Computed values

orthorhombic CoTbO3 [Pnma, No. 62], (100) facet
functional: band alignment (HSE06, as a correction to r²SCAN+rVV10)
remark: about 0.3 eV more on a face of like energy; 4f levels left out
E_v(InP) − E_v (HSE06, lowest-energy facet): 1.72 eV